DFT results

Crystal & Space group & Case & Method & Remark & Result & lab value \\
\hline
WMoTi₂Pt₂S₁₂ & C2 & same cell size and shape as Pt₂Sn₂MoWS₁₂ & rev-vdW-DF2 & - & density of states within about 0.4 eV of the Fermi level 0.442 states/eV per atom; spin polarisation near the Fermi level 0.23 %; largest spin moment on one atom 1.737 μB & - \\
C3H5P3O8 & Cmc21 & - & SevenNet-l3i5+D3(BJ) (machine-learned potential) & without LO-TO splitting & highest zone-center phonon 3157 cm⁻¹ & - \\
C₁₈H₁₂N₄ & P1̄ & at 2 gigapascals & r2SCAN+D3(BJ) & - & hole mass (harmonic mean over directions) 0.536 m_e & - \\
Ga7N2P2Sb3 & R3m & on the lattice of In7N2P2Sb3 & DFT (r2SCAN) & - & calculated band gap 0.0 eV & - \\
K2MnBr4 & I4/mmm & on the lattice of Rb2MnBr4 & MACE-MPA-0 (machine-learned potential) & - & elastic constant C44 6.39 GPa; Poisson's ratio (Hill average) 0.253; longitudinal speed of sound in a polycrystal 2.646 km/s; transverse speed of sound in a polycrystal 1.521 km/s; elastic Debye temperature 151.9 K & - \\
PbSn₂ZnS₄ (lead tin zinc sulfide) & P4mm & - & DFT (LDA) & - & calculated band gap 0.0 eV & - \\
SiO2 & P21/c & -0.75% biaxial strain in the (100) plane & DFT-PBEsol & - & mean electronic relative permittivity 2.140; long-wavelength refractive index (mean over directions) 1.463 & unstrained SiO2 (amorphous): electronic permittivity = 2.13 (293 K, square of refractive index); unstrained SiO2 (quartz, P3121): refractive index = 1.553 (at 589.3 nm, 293 K) \\
CoScBC & Pmm2 & - & hybrid DFT (HSE06) & doubtful: it includes the strain energy of another functional's geometry & formation energy -0.2 eV per atom & - \\